DFT results

- Si44N62H26 supercell representing amorphous SiN:H with 20 at% H, reaction Si-H + H2O → Si-OH + H2 of one molecule with one Si-H bond, at one 1.47 Å bond picked as typical, with the attacked Si bonded to 1 H and 3 N, and the leaving H to 1 Si, in the product: r2SCAN+rVV10 (remark: the glass is a bond-switching model) distance between the attacked Si and the O of the molecule 1.64 Å
- methylated silica glass (SiCOH) with equal numbers of methyl groups and Si atoms (simulation cell Si22C22O33H66), reaction Si-CH3 + H2O → Si-OH + CH4 of one molecule with one Si-CH3 bond, product state for one representative 1.84 Å Si–C bond, attacked Si initially coordinated by 3 O and 1 C, leaving C by 3 H and 1 Si at 111°, 111° and 111° to that bond: r2SCAN+rVV10 (remark: the glass is a bond-switching model) distance between the attacked Si and the O of the molecule 1.63 Å
- a-Si:H with 10 at.% H (H12Si108 model), reaction Si-H + H2O → Si-OH + H2 of one molecule with one Si-H bond, at one 1.5 Å bond picked for a low product, with the attacked Si bonded to 1 H and 3 Si, and the leaving H to 1 Si, in the product: r2SCAN+rVV10 (remark: a learned potential made the glass) distance between the attacked Si and the O of the molecule 1.67 Å